Computed values

We ran r²SCAN+rVV10 shifted to the HSE06 gap on Tl3MgIn3Br8 [R-3m] and found that its theoretical absorption onset energy minus bandgap is 0.09 eV, its E_onset (direct absorption, α = 10/μm) is 3.24 eV, its coefficient of direct absorption for 589 nm light is 0.00 per μm and its ideal solar cell efficiency η (thickness L = 0.5 μm, direct absorption) is 11.7 %. We ran r²SCAN+U shifted to the HSE06 gap on RbCe2Br6 [C2/c] and found that its theoretical absorption onset energy minus bandgap is 0.00 eV, its E_onset (direct absorption, α = 10/μm) is 0.95 eV, its coefficient of direct absorption for 589 nm light is 1.9 per μm and its ideal solar cell efficiency η (thickness L = 0.5 μm, direct absorption) is 21.7 %.